Formula & Symmetry & System & Method & Remark & Result & experiment \\
\hline
ordered CdSe$_{0.75}$Te$_{0.25}$ & Cm & - & HISS & - & calculated minimum vertical band gap 1.625 eV & - \\
Ti3TaN & Pm-3m & - & SevenNet-0 (machine-learned potential) & - & polycrystalline P-wave velocity 4.893 km s⁻¹; transverse acoustic velocity v$_{T}$ in polycrystalline form 2.363 km s⁻¹; Debye temperature from elastic wave velocities 324.5 K & - \\
SnSb$_{4}$Te$_{7}$ & P-3m1 & - & LDA & doubtful: it includes the strain energy of another functional's geometry & E$_{form}$ -0.13 eV/atom & formation enthalpy -202.4 kJ/mol (298 K, EMF measurements) \\
LuBiO$_{2}$S & P3m1 & - & PBEsol & - & low-frequency dielectric constant 27.9 & - \\
RbPbSbBr$_{2}$Cl$_{4}$ & C2 & - & PBEsol & - & electron effective mass 0.70 m0 & - \\
LaHfP2 & R-3m & - & mBEEF & - & calculated band-gap energy 0.00 eV & - \\
Pt7Pd & Fm-3m & - & LDA & - & E$_{form}$ -0.02 eV/atom & - \\
Zn$_{3}$STe$_{2}$ & Cmc2$_{1}$ & - & PBEsol & - & E$_{form}$ -0.52 eV/atom & - \\
ordered Sr$_{0.25}$Ca$_{0.75}$Ge & Cm & +1% uniaxial strain along [100] & HSE06 & - & V/N 26.0 Å³ per atom & - \\
aluminum vanadate & P2/c & - & DD-RSH-CAM & - & calculated band-gap energy 3.68 eV & - \\
ZrAgGa$_{2}$ & P4/mmm & -1.5% biaxial strain in the (001) plane & PET-OMAD-S (machine-learned potential) & - & V/N 16.8 Å³ per atom & - \\
delafossite YCuO2 & R-3m & +2% uniaxial strain along [11-20] & r2SCAN+D3(BJ) & - & low-frequency dielectric constant 10.4 & - \\